DFT results

Crystal; Symmetry; Case; experiment; Theory; Remark; Result
RuCoAl2 intermetallic; P4/mmm, No. 123; -; -; PBEsol; -; density of states within about 0.4 eV of the Fermi level 0.578 states/eV per atom
Cu3Ti-type Cu3Sn; -; (100) surface plane, t_film = 8.5 Å; -; LDA; doubtful: it includes the strain energy of another functional's geometry; surface energy 1.26 J/m²
Nb3W5 intermetallic; Im-3m, No. 229; -; -; MACE-MPA-0 (machine-learned potential); -; volume 16.8 Å³ per atom
ordered GaTe0.5Se0.5; R3m, No. 160; isolated sheet, 2 ML; -; HSE06@PBE; doubtful; ionization energy 5.16 eV
PdAu intermetallic; R-3m, No. 166; (10-10) surface plane, t_film = 5.7 Å; -; PBEsol; -; "mean distance to the nearest neighbour 2.725 Å; distance between the film's outermost nuclei 4.850 Å; shortest distance between two atoms 2.668 Å"
AgCu6 intermetallic; C2/m, No. 12; -; -; r2SCAN; -; density of states within about 0.2 eV of the Fermi level 0.280 states/eV per atom
6R-TaS2; -; isolated sheet, 3 ML; -; PBEsol; -; density of states within about 0.2 eV of the Fermi level 0.541 states/eV per atom
Li2Be2GeS; P4mm, No. 99; neutral Ge-site vacancy, supercell size: 24 atoms; -; PBE+D3(BJ); doubtful: the moment doesn't fit the electron count, so bands are partly filled on this k-mesh; "net spin moment of the cell 0.888 μB; largest spin moment on one atom 0.070 μB"
PbGeBr2I2; P2/m, No. 10; -; -; GLLB-SC; doubtful; electron effective mass 0.58 electron masses
AlBN2; P3m1, No. 156; (11-20) surface plane, t_film = 8.6 Å; -; r2SCAN+rVV10; -; calculated smallest direct gap 3.156 eV
quartz-type GeO2; -; -; band gap 6.6 eV (hexagonal, quartz type); LAK; -; calculated band gap 4.24 eV
RhPt; P4/mmm; neutral Pt vacancy, 32-atom cell; -; PBE; -; density of states within about 0.4 eV of the Fermi level 1.618 states/eV per atom